Mn on C's site in zinc-blende SiC (charge +1, 2 unpaired electrons, Mn relaxed off the site, like an interstitial beside a vacancy, no free-carrier scattering) was studied in PBEsol (partly with r²SCAN force constants) + T-matrix and Boltzmann transport (remark: the same calculation in r2SCAN missed its lab check on dopants that give free carriers; the defect's scattering is probably a little low; leaves out scattering by the defect's spin or reorientation; may not be converged in the phonon mesh; from a small supercell, whose images affect the defect strongly), where its threshold defect concentration (lowering the lattice thermal conductivity at 300 K by 10%) equals 2e+18 cm⁻³ and its threshold defect concentration (lowering the lattice thermal conductivity at 300 K by 50%) equals 3.4e+19 cm⁻³.